DFT results

Calculations on an isolated Ni adatom on one pseudomorphic Ni layer grown on Ru(0001) with RPBE (remark: not checked against measurements; it's partly embedded in the top layer; the added element's arrangement is assumed) yield a minimum activation energy for surface diffusion by hopping of 0.106 eV and a surface exchange barrier of 0.399 eV.
Calculations on (dimethylamino)trimethylsilane adsorbed on a-SiO2 surface terminated by 4.1 Si-CH3 nm⁻² (1.45 nm² cell) with transition-state theory on r2SCAN+rVV10 (remark: not checked against measurements; one patch of a glass that a learned potential made; the slab may have a lower form) yield an Arrhenius activation energy Ea,des for desorption of the intact molecule, T = 250 °C of 0.50 eV, a log10(ν_des / s⁻¹) for desorption of the intact molecule at 250 °C of 17.2, a log10[k_des,mol (s⁻¹)] at 150 °C of 11.2 and a log10[k_des,mol (s⁻¹)] at 250 °C of 12.4.
Calculations on Au_5 on clean distorted-cubic TaN(100) (lowest form found, unreacted with the surface) with r2SCAN+rVV10 (remark: this method missed its lab check; the thin slab's layers came apart, and that gain counts as binding; a larger cell may hold a lower, longer shape; the slab's magnetism may be an artefact; a soft, vacancy-free slab, unlike the real crystal) yield an energy released per atom when isolated adatoms aggregate into the cluster (positive if exothermic) of 0.37 eV, an energy required to detach a single atom from the cluster onto the bare surface as an isolated adatom of 0.99 eV, an energy per metal atom referenced to the bulk phase of the metal of 0.18 eV, a per-atom atomization energy of the supported cluster, to free atoms and the bare surface of 3.63 eV and a splitting energy into 3-atom + 2-atom adsorbed clusters of 1.04 eV.
Calculations on the surface reaction cyclo[CCCHCHCHCH](ads) → cyclo[CCCCHCHCH](ads) + H(ads) on Ir(211) with RPBE//rev-vdW-DF2 yield a reaction barrier measured from the adsorbed reactant of 1.20 eV.
Calculations on a Zn atom (bonded to 4 O; 2.57 Å from the defect) at interstitial H (charge -1; as a hydroxyl; nearest metals Ga at 2.4 Å, In at 2.5 Å, Zn at 2.6 Å, In at 2.6 Å and Ga at 3.5 Å) in amorphous InGaZnO4 (cooled at 3 K/ps) with r2SCAN (remark: not checked against measurements; a learned potential made the glass; metals trap two of the electrons, and in HSE06 such forms are almost never as stable as charge +1; includes a lasting rearrangement of the glass; without the cell's charged background, about 0.2 eV higher per unit of positive charge; with the core hole its sign may differ) yield a Zn 1s XPS binding energy shift (initial-state approximation) referenced to the mean of all Zn sites in the defect-free film of 0.04 eV and an initial-state ΔBE(Zn 1s) vs. the same atom without the defect of 0.21 eV.
With B2GP-PLYP-D3(BJ)//ωB97X-D3(BJ), we obtain for gaseous MnO(OH)2 (name: dihydroxooxomanganese) (remark: not checked against measurements; spin-contaminated; a ground state's spin is unsure) an ionization energy (adiabatic) of 9.65 eV.
With rev-vdW-DF2, we obtain for H* on clean Cu(110) (coverage 0.93 per nm²) (remark: the same calculation in r2SCAN+rVV10 missed its lab check) an electronic adsorption energy ΔE_ads, exothermic negative of -2.59 eV and an adsorption energy with respect to 1/2 H2(g) of -0.16 eV.
Calculations on the solution-phase reaction C2H4O2 + [Sn(OH)6]²⁻ → H2O + [Sn(C2H3O2)(OH)5]²⁻ (solvent: water) (ligand, in any protonation state: acetate) with ωB97M-V/C-PCM//B3LYP-D4 with no outer waters (remark: not checked against measurements, and ωB97M-V/SMD's mean absolute error on binding constants is 8.1 log units) yield a base-10 logarithm of the equilibrium constant at 25 °C of 6.9.